Computed values

Q: What does r2SCAN give for Pd$_{2}$PtAu$_{8}$ (space group C2/m)?
A: The spectral width of the indefinite-permittivity range is 0.00 eV and the mean imaginary dielectric constant ε₂ due to interband transitions at wavelengths of 800 to 2500 nm is 25.